| Formula | Case | Method | Remark | ¹⁷O quadrupole coupling C_Q (eQV_zz/h) [MHz] | Quadrupole asymmetry parameter η |
|---|---|---|---|---|---|
| amorphous InGaZnO4 | O atom (bonded to 1 Ga and 3 Zn at 1.92 to 2.06 Å), defect-free, quenched sample 6 | DFT-r2SCAN | such values missed their lab check; a learned potential made the glass | -1.01 | 0.85 |